Simulation summary

1. Pa6PS5 (space group C2/m): HSE06 hybrid DFT computed energy gap 0.0 eV